Calculated properties

compound, case, method, remark, "lg of the uptake rate on surface-oxidised Co relative to that on SiO2, at 250 °C"
wurtzite CoO(0001) with 5.7 bridging OH per nm² (a model of cobalt's native oxide) versus amorphous SiO2 with 4.1 OH per nm², "initial uptake of MoCl5 after the inhibitor acetylacetone (enol) (100 Pa; a layer with a one-molecule gap in each cell wherever it stays), precursor at 10 Pa", transition-state theory on optB88-vdW//r2SCAN+rVV10 (no better than guessing on published processes), "r2SCAN+rVV10 missed its lab check on sticking probabilities; first steps on ideal surfaces, not a film's selectivity; one patch of a glass that a learned potential made; the slab has a lower form; this approach missed its lab check on selectivity; this method nearly closes the oxide's gap; uptake on SiO2 may be too low; uptake on oxidised Co may be too high", 0.0